Calculated properties

With HSE06 on r2SCAN+rVV10 geometries, we obtain for antipolar o-ZrO2 (Pbca) doped with 3.12 cat.% Ga and with F on 1.56% of the anion sites (stress-free, one quasi-random Zr31GaO63F cell) (remark: not checked against measurements) an energy relative to the polar Pca21 phase of -0.2 meV per formula unit. With HSE06 on r2SCAN+rVV10 geometries, we obtain for antipolar orthorhombic (Pbca) ZrO2 doped with 12.5 cat.% Sc, charge-compensated by oxygen vacancies on 3.12% of the O sites (stress-free, one quasi-random Zr28Sc4O62 cell) (remark: not checked against measurements; the polar phase is strongly distorted) an energy relative to the polar Pca21 phase of 3.4 meV per formula unit. Calculations on antipolar orthorhombic (Pbca) ZrO2 doped with 9.38 cat.% Mg, charge-compensated by oxygen vacancies on 4.69% of the O sites (stress-free, one quasi-random Zr29Mg3O61 cell) with DFT (LDA) (remark: not checked against measurements; a more distorted form of the stress-free polar phase is lower) yield an energy relative to the polar Pca21 phase of -18.7 meV per formula unit. Calculations on tetragonal (P42/nmc) Hf0.5Zr0.5O2 with Al on 6.25% of the cation sites, compensating vacancies on 1.56% of the O sites and uncompensated vacancies on 3.12% of the O sites (stress-free, one quasi-random Hf15Zr15Al2O61 cell) with DFT (r2SCAN) (remark: the same calculation in r2SCAN+rVV10 missed its lab check) yield an energy relative to the polar Pca21 phase of 19.9 meV per formula unit. With HSE06 on r2SCAN+rVV10 geometries, we obtain for antipolar orthorhombic (Pbca) ZrO2 with Gd on 12.5% of the cation sites, Ge on 6.25% of the cation sites and compensating vacancies on 3.12% of the O sites (stress-free, one quasi-random Zr26Gd4Ge2O62 cell) (remark: not checked against measurements; the polar phase is strongly distorted) an energy relative to the polar Pca21 phase of 11.8 meV per formula unit. Calculations on HfO2:Al,Y (antipolar Pbca, Al = 6.25% of cations, Y = 6.25% of cations, compensating V_O = 3.12% of O sites) (stress-free, one quasi-random Hf28Al2Y2O62 cell) with DFT-PBEsol (remark: not checked against measurements; the polar phase is strongly distorted) yield an energy relative to the polar Pca21 phase of -12.1 meV per formula unit. Calculations on antipolar orthorhombic (Pbca) HfO2 doped with 6.25 cat.% Er, charge-compensated by oxygen vacancies on 1.56% of the O sites (stress-free, one quasi-random Hf30Er2O63 cell) with DFT (LDA) (remark: not checked against measurements) yield an energy relative to the polar Pca21 phase of -10.6 meV per formula unit. Calculations on the tetragonal P42/nmc phase of ZrO2 with 6.25% Ce on cation sites, the dopants filling neighbouring cation planes one after another, planes normal to the polar phase's b axis (stress-free, Zr30Ce2O64 cell) with DFT-PBEsol (remark: the same calculation in r2SCAN+rVV10 missed its lab check) yield an energy relative to the polar Pca21 phase of 15.5 meV per formula unit. Calculations on Ce-doped tetragonal ZrO2 (P42/nmc) with 3.12% of the cation sites substituted (stress-free, one quasi-random Zr31CeO64 cell) with r2SCAN+rVV10 (remark: this method missed its lab check) yield an energy relative to the polar Pca21 phase of 21.2 meV per formula unit. With DFT (r2SCAN), we obtain for HfO2 in the orthorhombic Pbcn structure with 75% Zr substitution on the cation sublattice (stress-free, one quasi-random Zr24Hf8O64 cell) (remark: not checked against measurements) an energy relative to the polar Pca21 phase of 59.4 meV per formula unit. With DFT-PBEsol, we obtain for tetragonal ZrO2 in P42/nmc with non-compensating O vacancies at 6.25% of the O sites (stress-free, Zr32O60 cell) (remark: the same calculation in r2SCAN+rVV10 missed its lab check) an energy relative to the polar Pca21 phase of 7.5 meV per formula unit. Calculations on vacancy-compensated N-doped tetragonal HfO2 (P42/nmc), with N on 6.25% of anion sites and vacancies on 3.12% of O sites (stress-free, Hf32O58N4 cell) with HSE06 on r2SCAN+rVV10 geometries (remark: the same calculation in r2SCAN+rVV10 missed its lab check; the tetragonal cell is distorted, and is tetragonal only on average) yield an energy relative to the polar Pca21 phase of 18.0 meV per formula unit. With r2SCAN+rVV10, we obtain for P21/c Hf0.5Zr0.5O2 with 25% of the cations replaced by Ti (stress-free, one quasi-random Hf12Zr12Ti8O64 cell) (remark: not checked against measurements) an energy relative to the polar Pca21 phase of -58.2 meV per formula unit. With DFT-PBEsol, we obtain for Al-doped tetragonal (P42/nmc) Hf0.5Zr0.5O2 with Al on 12.5% of cation sites and compensating vacancies on 3.12% of O sites (stress-free, one quasi-random Hf14Zr14Al4O62 cell) (remark: the same calculation in r2SCAN+rVV10 missed its lab check; the polar phase is strongly distorted; a more distorted form of the stress-free polar phase is lower; the tetragonal cell is distorted, and is tetragonal only on average) an energy relative to the polar Pca21 phase of -54.0 meV per formula unit. Calculations on antipolar orthorhombic (Pbca) HfO2 with Gd on 3.12% of the cation sites and Ta on 3.12% of the cation sites (stress-free, one quasi-random Hf30GdTaO64 cell) with DFT (LDA) (remark: not checked against measurements) yield an energy relative to the polar Pca21 phase of -19.0 meV per formula unit. Calculations on Al/Si co-doped o-HfO2 (nonpolar Pbcn, 6.25 cation% Al, 3.12 cation% Si, 1.56% of O sites vacant for charge compensation) (stress-free, one quasi-random Hf29Al2SiO63 cell) with HSE06 on r2SCAN+rVV10 geometries (remark: not checked against measurements) yield an energy relative to the polar Pca21 phase of 3.1 meV per formula unit. Calculations on orthorhombic antipolar HfO2 (space group No. 61, Pbca) containing cerium on 9.38% of its cation sites (stress-free, one quasi-random Hf29Ce3O64 cell) with DFT (LDA) (remark: not checked against measurements) yield an energy relative to the polar Pca21 phase of -12.2 meV per formula unit. Calculations on m-HfO2 (P21/c) with Si on 6.25% of cation sites, layered dopant ordering in contiguous cation planes normal to the polar-phase c axis (stress-free, Hf30Si2O64 cell) with HSE06 on r2SCAN+rVV10 geometries (remark: not checked against measurements) yield an energy relative to the polar Pca21 phase of -49.7 meV per formula unit. With DFT-PBEsol, we obtain for monoclinic (P21/c) ZrO2 where Gd occupies 6.25% of the cation sites and F occupies 3.12% of the anion sites (stress-free, one quasi-random Zr30Gd2O62F2 cell) (remark: not checked against measurements) an energy relative to the polar Pca21 phase of -42.0 meV per formula unit. With DFT (r2SCAN), we obtain for a Pbcn-phase HfO2 supercell with substitutional doping of 6.25 Al per 100 cations and 3.12 F per 100 anions (stress-free, one quasi-random Hf30Al2O62F2 cell) (remark: not checked against measurements) an energy relative to the polar Pca21 phase of -2.8 meV per formula unit. Calculations on Pbca Hf0.5Zr0.5O2 doped with 3.12% Ca on the cation sublattice, with 1.56% charge-compensating plus 1.56% uncompensated vacancies on the O sublattice (stress-free, one quasi-random Zr16Hf15CaO62 cell) with HSE06 on r2SCAN+rVV10 geometries (remark: not checked against measurements) yield an energy relative to the polar Pca21 phase of -9.8 meV per formula unit. Calculations on antipolar orthorhombic (Pbca) Hf0.5Zr0.5O2 doped with 6.25 cat.% Co, charge-compensated by oxygen vacancies on 3.12% of the O sites (stress-free, one quasi-random Hf15Zr15Co2O62 cell) with DFT (r2SCAN) (remark: not checked against measurements) yield an energy relative to the polar Pca21 phase of -10.8 meV per formula unit. With DFT (LDA), we obtain for Ti-doped tetragonal HfO2 (P42/nmc) with 18.8% of the cation sites substituted (stress-free, one quasi-random Hf26Ti6O64 cell) (remark: the same calculation in r2SCAN+rVV10 missed its lab check; the tetragonal cell is distorted, and is tetragonal only on average) an energy relative to the polar Pca21 phase of 35.3 meV per formula unit. Calculations on monoclinic (P21/c) ZrO2 where Y occupies 12.5% of the cation sites and F occupies 6.25% of the anion sites (stress-free, one quasi-random Zr28Y4O60F4 cell) with r2SCAN+rVV10 (remark: not checked against measurements) yield an energy relative to the polar Pca21 phase of -26.3 meV per formula unit.